{"compound": "Rh3YO6 (1 0 0)", "space_group": "No. 65", "system": "terminated by 2 O, with 2 Rh beneath", "method": "r2SCAN meta-GGA", "work function [eV]": 5.5}
{"compound": "Mg2TeS", "space_group": "P3m1", "system": "interstitial H", "method": "r2SCAN+rVV10 with HSE06 band edges", "transition level above valence band (+1/-1) [eV]": 1.15, "transition level below conduction band (+1/-1) [eV]": 1.25}
{"compound": "SrLaPt2", "space_group": "Amm2", "system": "(011) surface, ending in Sr over Pt and, on the other side, ending in La over Pt", "method": "r2SCAN meta-GGA", "mean surface energy [J/m²]": 0.98, "mean tensile surface stress averaged over directions [N/m]": 1.4}
{"compound": "C6H15NO8 (1 0 1)", "space_group": "No. 4", "system": "H-terminated, with 2 H (out of C2H3O5), CH, CH (out of CH2), N, H (out of 3 H), HO, H, O, 2 H (out of 3 H), 2 H, H (out of CH2), O, C2HO5 (out of C2H3O5) and C4H2 beneath", "method": "r2SCAN+rVV10", "surface energy [J/m2]": 0.4}
{"compound": "YAgSe2", "space_group": "P212121", "system": "Zr on Y's site, in the growth that favours it most", "method": "r2SCAN with HSE06 band edges", "formation energy with Fermi level in mid gap [eV]": 0.95}
{"compound": "Ge3TeSe2", "space_group": "No. 156", "system": "N on the Se site (N(Se)), site 1b at 1/3 2/3 0.8", "method": "r2SCAN+rVV10 with HSE06 band edges", "transition level above valence band (0/-1) [eV]": 0.00, "transition level below conduction band (0/-1) [eV]": 0.69}
{"compound": "AlZn2AgTe4 (0 0 1)", "space_group": "No. 121", "system": "terminated by half a layer of Zn, with 2 Te beneath, from the bulk band edges", "method": "HSE06 hybrid DFT", "ionization energy [eV]": 5.5}
{"compound": "ordered RuSe0.5S1.5 (0 0 1)", "space_group": "No. 4", "system": "SeS-terminated, with 2 Ru beneath", "method": "r2SCAN meta-GGA", "outer atoms move out from slab middle (S) [Å]": -0.09, "outer atoms move out from slab middle (Se) [Å]": 0.07}
{"compound": "Ga2ZnSe4", "space_group": "No. 111", "system": "Mg on the Ga site (Mg(Ga))", "method": "r2SCAN with HSE06 band edges", "remark": "further charges may be stable", "emission width at 300 K (electron capture at charge 0) [eV]": 0.36}
{"compound": "In9Ir2Ba (11-20)", "space_group": "No. 191", "system": "terminated by 2 In, with 2 In and BaIr2In3 beneath and, on the other side, terminated by 2 In, with BaIr2In3 beneath", "method": "r2SCAN meta-GGA", "mean surface energy [J/m²]": 0.88, "mean tensile surface stress averaged over directions [N/m]": 0.9}
{"compound": "Fe2B2O5 (0 1 -1)", "space_group": "No. 2", "system": "O-terminated, with Fe beneath", "method": "r2SCAN+U", "outer atoms move out from slab middle (O) [Å]": -0.12}
{"compound": "Laves phase Fe3U2Ge (10-10)", "space_group": "No. 194", "system": "terminated by half a layer of Ge, with 2 Fe beneath", "method": "r2SCAN meta-GGA", "moment within spheres of topmost atoms (Fe) [μB]": 2.55, "moment within spheres of topmost atoms (U) [μB]": 2.40}
{"compound": "GaN", "system": "Sn on the Ga site neighboring Si on the Ga site (Sn(Ga)–Si(Ga))", "method": "HSE06 hybrid DFT", "binding energy (positive if they attract) (Fermi level at the valence band's top) [eV]": -0.42, "binding energy (positive if they attract) (Fermi level at mid-gap) [eV]": -0.42, "binding energy (positive if they attract) (Fermi level at the conduction band's bottom) [eV]": -0.42, "binding energy (positive if they attract) (between neutral defects) [eV]": -0.42}
{"compound": "BaNi2P4", "space_group": "I4/mmm", "system": "Ba and Ni on each other's sites, charge: 0", "method": "r2SCAN meta-GGA", "remark": "ends as another defect, in which an exchanged atom lies far from the site that it was given", "energy to exchange two nearby atoms [eV]": 5.35}
{"compound": "PtCdGeO5", "space_group": "No. 15", "system": "Cd-on-Pt antisite defect (Cd(Pt)), in equilibrium with the phases into which the crystal would decompose", "method": "r2SCAN with HSE06 band edges", "remark": "further charges may be stable", "formation energy with Fermi level at valence band top (charge -1) [eV]": 2.56, "formation energy with Fermi level at valence band top (charge -2) [eV]": 3.30}
{"compound": "C12H10Cl2CsN2O4", "space_group": "P-1", "system": "H vacancy, site 2i at 0.12 0.62 0.37", "method": "r2SCAN+rVV10 with HSE06 band edges", "transition level above valence band (+1/0) [eV]": 0.41, "transition level below conduction band (+1/0) [eV]": 0.36}
{"compound": "CoAlSi", "space_group": "P21/m", "system": "neutral Co vacancy, Co-rich", "method": "r2SCAN meta-GGA", "unrelaxed formation energy [eV]": 1.74, "change of net moment [μB]": 0.0}
{"compound": "chalcopyrite GaAgSe2", "system": "Ag-on-Ga antisite defect (Ag(Ga)), in the growth that favours it most", "method": "r2SCAN with HSE06 band edges", "remark": "further charges may be stable", "formation energy with Fermi level at valence band top (charge -1) [eV]": 1.57, "formation energy with Fermi level at valence band top (charge -2) [eV]": 2.62}
{"compound": "Bi2Sr2O5", "space_group": "No. 62", "system": "neutral vacant Bi site (Va(Bi)), site 4c at 0.31 0.25 0.37, Bi-rich", "method": "r2SCAN meta-GGA", "defect formation energy [eV]": 4.6}
{"compound": "ordered Cd0.5Zn0.5O", "space_group": "No. 33", "system": "F on the O site (F(O)), site 4a at 0.06 0.61 0.36, in the growth that favours it most", "method": "r2SCAN with HSE06 band edges", "formation energy with Fermi level in mid gap [eV]": -0.86}
{"compound": "Mg5CrRh6", "space_group": "Immm", "system": "(011) surface, ending in Mg over Rh, Mg and Rh and, on the other side, ending in Rh over Mg and Rh", "method": "r2SCAN meta-GGA", "mean surface energy [J/m²]": 1.88, "mean tensile surface stress averaged over directions [N/m]": 1.1}
{"compound": "GaAuMg", "space_group": "No. 189", "system": "neutral vacant Mg site (Va(Mg)), Mg-rich", "method": "r2SCAN meta-GGA", "unrelaxed formation energy [eV]": 1.60}
{"compound": "Zn0.514Hg0.486Te", "space_group": "No. 216", "system": "random solid solution", "method": "HSE06 hybrid DFT", "calculated band gap with spin-orbit coupling [eV]": 0.78, "calculated gap bowing [eV]": 0.43}
{"compound": "LiGeSe2", "space_group": "No. 2", "system": "vacant Ge site (Va(Ge)), site 2i at 0.07 0.62 0.95", "method": "r2SCAN with HSE06 band edges", "remark": "further charges may be stable", "unpaired electrons (charge +2)": 0.00, "unpaired electrons (charge +1)": 1, "unpaired electrons (charge 0)": 0.00, "unpaired electrons (charge -2)": 0.00}
{"compound": "InAsS3", "space_group": "Cmc21", "system": "In on As's site", "method": "HSE06 hybrid DFT", "remark": "further charges may be stable", "transition level above valence band (0/-2) [eV]": 1.09, "transition level below conduction band (0/-2) [eV]": 0.41}
{"compound": "ordered Hf0.75Zr0.25O2 (0 0 1)", "space_group": "No. 121", "system": "terminated by 2 O, with 2 Hf beneath, from the bulk band edges", "method": "HSE06 hybrid DFT", "ionization energy [eV]": 9.1}
{"compound": "Ag2InGaSe4", "space_group": "I-4", "system": "Mg on Ga's site", "method": "r2SCAN+rVV10 with HSE06 band edges", "transition level above valence band (0/-1) [eV]": 0.05, "transition level below conduction band (0/-1) [eV]": 1.13}
{"compound": "alpha-quartz SiO2", "space_group": "P3221", "system": "C on O's site next to Zr on Si's site", "method": "r2SCAN meta-GGA", "remark": "the host may rearrange around C_O–Zr_Si(+1)", "binding energy (positive if they attract) (C_O(+1) + Zr_Si(0) → C_O–Zr_Si(+1)) [eV]": 1.06}
{"compound": "2H-MoS2", "system": "vacant Mo site neighboring P on the S site (Va(Mo)–P(S))", "method": "HSE06 hybrid DFT", "remark": "P_S–v_Mo(0) can rearrange into a lower defect; P_S–v_Mo can rearrange into a lower defect", "binding energy (positive if they attract) (P_S(-1) + v_Mo(0) + h⁺ → P_S–v_Mo(0)) [eV]": 1.73}
{"compound": "BeCd4S5 (1 0 0)", "space_group": "No. 82", "system": "S-terminated, with Cd and Cd beneath, from the bulk band edges", "method": "r2SCAN meta-GGA", "ionization energy [eV]": 7.4}
{"compound": "ordered Sn0.75Ge0.25Te (11-20)", "space_group": "No. 160", "system": "terminated by half a layer of Sn2Te2, with SnGeTe2 beneath, from the bulk band edges", "method": "r2SCAN+rVV10", "ionization energy [eV]": 4.1}
{"compound": "Sc0.5V0.5B2", "space_group": "No. 191", "system": "random solid solution", "method": "r2SCAN meta-GGA", "energy of formation [eV/atom]": -0.8}